Calculated properties

r²SCAN+U run on Sc2Cu2O5 in I41/amd finished: mass per unit volume = 4.64 g cm⁻³
r2SCAN run on CaMg3Nb5 in I4mm finished: mass per unit volume = 4.98 g cm⁻³, energy relative to competing phases = 130 meV per atom, cohesive energy = 4.29 eV/atom, total density of states (TDOS) at E_F = 0.73 per eV per atom
r²SCAN+rVV10 run on Pd4Ge3Te5 in R3 finished: mass per unit volume = 8.16 g cm⁻³, cohesive energy = 3.84 eV/atom, total density of states (TDOS) at E_F = 0.439 per eV per atom
r²SCAN+rVV10 run on Th2AsON in I-4m2 finished: mass per unit volume = 9.74 g cm⁻³, cohesive energy = 7.25 eV/atom